First-principles data

cubic indium monophosphide (F-43m, #216), V_In defect at the 30° Shockley partial with P core, Burgers vector 1/6⟨112⟩, line along ⟨110⟩, glide plane (111), core structure: glide set, with its core atoms paired along the line, one defect per 16.7 Å of line
functional: dielectric-dependent r²SCAN hybrid on r²SCAN geometries
remark: the same calculation in r2SCAN missed its lab check in Si; includes the potential of a charged line, which depends on the cell; a neighbour fills the vacancy at the core or in the bulk
Eb to the dislocation (q = +1, Eb > 0 attractive): 0.99 eV

clean TaC(100) surface, etch step CCl4(g) → CCl3 (on 2 Ta) + Cl (on 1 Ta), where the CCl3 is held only through its Cl, with no bond from its C to the surface (CCl4 breaking its C-Cl bond), cell area 1.29 nm²
functional: r²SCAN+rVV10
remark: not checked against measurements; a far lower form of the product probably exists
reaction energy with the separated reactants as the zero of energy: -2.83 eV

rutile TiO2 (P42/mnm), F on O's site, net spin 0 μB at charge +1 and 1 μB at charge 0
functional: DD-r²SCAN
remark: depends on the cell's size; the host also self-traps holes; from an extrapolated curve; such barriers missed their lab check, and real ones can be far lower
non-radiative hole-capture barrier by Marcus theory, starting from charge state 0: 1.35 eV

F-43m phase of BAs with Se-for-As substitution at 6.25% of the As positions (doping level 2.3×10²¹ cm⁻³), neutral dopants in a periodic supercell, undoped r2SCAN lattice parameters, without SOC
functional: r²SCAN
remark: not checked against measurements
valence-band shift ΔEv relative to the undoped crystal, aligned at the host cores: -0.145 eV
valence-band-edge spectral weight after doping: 98 %
selenium character of the valence band edge: 2.8 %
conduction-band shift ΔEc relative to the undoped crystal, aligned at the host cores: -0.162 eV
spectral weight PKm(k) of the conduction band edge state: 97 %
atom-projected weight of Se at the conduction band edge EC: 7.1 %

wurtzite ZnO:Y with 12.5% cation-site substitution and 6.25% of cation sites vacant for charge compensation, cell and ions relaxed to zero stress, one Zn39Y6O48 SQS cell, single ferroelectric domain
functional: r²SCAN
remark: not checked against measurements
piezoelectric coefficient e33: 1.49 C/m²
piezoelectric coefficient e31: -0.31 C/m²
piezoelectric coefficient e15: -0.39 C/m²
piezoelectric stress constant e31,f of a clamped thin film: -1.00 C/m²

Ca on W's site in free-standing monolayer 2H-WS2
functional: r²SCAN+rVV10 + SOC
remark: depends on the cell's size; such values missed their lab check
(+1/0) donor level above the valence band: -0.23 eV
(+1/0) donor level below the conduction band: 1.94 eV
(+1/0) charge transition level relative to the vacuum level: -5.96 eV

Si at the Σ19(331)[1-10] STGB in fcc Cu, Cu substitutional site, 0.9 Å off the boundary plane, 1 solute/1.11 nm²
functional: r²SCAN
remark: this method missed its lab check
solute segregation energy, referenced to a substitutional site in bulk Cu (negative values favour segregation): -0.21 eV

HfO2/SiO2 on Si0.75Ge0.25(001) strained to Si, added S atom (bonded to 1 Si at 2.03 Å; 1.8 Å into the amorphous SiO2 from the Si0.75Ge0.25/SiO2 interface at the channel's lower face) at a Si dangling bond (backed by two Ge and one O) with added S (charge -1; 0.9 Å into the amorphous SiO2 from the Si0.75Ge0.25/SiO2 interface at the channel's lower face) in a stack
functional: r²SCAN ΔSCF on HSE06 geometries
remark: atoms' shifts narrowly missed their lab check; one small model of the interface; the alloy is an ordered stand-in
sulfur 2p3/2 core-electron binding energy (ref. Si0.75Ge0.25 VBM, single-line experimental calibration): 160.01 eV

Si-site Mn substitution at the coincidence interface joining tetragonal MoSi2(110) to O-terminated α-quartz-type SiO2(0001), A = 1.59 nm² per solute, coincidence lattice of 9:7 surface meshes, azimuthal rotation 19°, SiO2 strained by 4.4% and 4%
functional: r²SCAN
remark: not checked against measurements; an idealized interface, with no sites tried inside the SiO2; the partner has distorted
solute segregation energy to the energetically preferred site from a substitutional site in bulk MoSi2 (negative if bound): -1.21 eV

Rh(acac)3* → Rh(acac)2* + acac* on O-precovered Rh(211) (5.6 O/nm²), 1.78 nm² cell, acac: acetylacetonate
functional: harmonic transition-state theory on optB88-vdW//rev-vdW-DF2
remark: the same calculation in rev-vdW-DF2 missed its lab check on clean surfaces' barriers; any barrier to entering the layer is left out; DFT didn't follow the whole path; may be too fast, as any rise to the separated fragments isn't counted
log10 of the reactive sticking coefficient at 300 °C, neglecting site blocking by the layer: -0.1

Mn_2 on clean Si(100)-p(2×2) with buckled dimers, non-reacted adsorption configuration
functional: HSE06+D3(BJ)//r²SCAN+rVV10
remark: the same calculation in r2SCAN+rVV10 missed its lab check; may include a change of the surface itself; an atom lies within the surface
heaped or upright form energy, taken relative to the flat-lying form: 1.02 eV

amorphous In-Ga oxide (In:Ga = 1:1), Ga atom (neighbours O at 1.81, 1.83, 1.85 and 1.87 Å; nearest metal Ga at 2.95 Å; 2.35 Å from the defect) at interstitial H (charge +1; as a hydroxyl; nearest metals Ga at 2.3 Å, Ga at 2.4 Å, Ga at 2.7 Å, Ga at 2.8 Å and In at 2.9 Å)
functional: r²SCAN ΔSCF
remark: not checked against measurements; a learned potential made the glass; without the cell's charged background, about 0.2 eV higher per unit of positive charge
Ga 2p core-level shift (CLS) from the mean Ga binding energy in the pristine film: 0.72 eV

rearranged form of amorphous SiO2 with F, one impact of a neutral 50 eV Ar atom, incident along the normal, on a line that passes 0.56 Å from F 1.4 Å below the top and 0.92 Å from Si 2.3 Å below the top, slab at 0 K
functional: r²SCAN molecular dynamics
remark: the slab is thin for this impact; one trajectory, not a mean; a learned potential made the glass
final kinetic energy Ek of the atoms left behind after a 290 fs simulation: 9.37 eV
final ΔE_pot (t = 290 fs): 18.19 eV
cumulative energy removed by heat-bath damping at the end of the run (t = 290 fs): 22.43 eV

wurtzite zinc monoxide, N–Na complex (N_O–Na_Zn), charge -1, C3v symmetry, atom: the defect's N, with 3 Zn and 1 Na as neighbours
functional: r²SCAN
largest principal self-force constant with all other atoms frozen: 17.7 eV/Å²
middle eigenvalue of the on-site force-constant matrix with all other atoms held fixed: 17.6 eV/Å²
self-force constant along the softest principal axis with the rest of the lattice frozen: 7.59 eV/Å²

the gas-phase dissociative ionization e⁻ + Al(CH2tBu)Cl2 → Al(CH2tBu)Cl⁺ + Cl + 2 e⁻
functional: CCSD(T)//ωB97X-D3(BJ)
remark: not checked against measurements
minimum energy thermochemically required for the reaction at 0 K: 11.51 eV

clean m-HfO2(001), etch step CH2F2(g) → CH2F (on 1 Hf and 1 O) + F (on 2 Hf), with the surface's Hf-O parted (CH2F2 breaking its C-F bond), cell area 1.06 nm²
functional: rev-vdW-DF2//r²SCAN+rVV10
remark: not checked against measurements; the surface is metastable, as it has a lower form
Ea from the adsorbed state: 0.98 eV
TS energy relative to separated reactants: 0.37 eV
reverse reaction barrier: 3.42 eV